Computed values

Task: estimate the DFT (r2SCAN) result for orthorhombic CuOSi (P222₁).
Answer: magnetic moment per atom 0.00 μB/atom

Task: estimate the DFT (r2SCAN) result for TiCr2Ir3 (Pmma).
Answer: magnetic moment per atom 0.00 μB/atom